First-principles data

| compound | symmetry | system | functional | electronic DOS in a window of about ±0.2 eV centered on the Fermi energy [states/eV per atom] | mean Fermi velocity ⟨vF⟩ [10⁵ m/s] | intraband plasma frequency ωp (isotropic average) [eV] | free-carrier plasma energy in the ab plane [eV] | intraband plasma energy for polarisation parallel to the c axis [eV] | directionally averaged resistivity–mean free path product [10⁻¹⁶ Ω m²] |
|---|---|---|---|---|---|---|---|---|---|
| Hf2GaN | R3m | at 10 GPa | r2SCAN | 0.313 | 5.637 | 4.484 | 4.925 | 3.436 | 15.45 |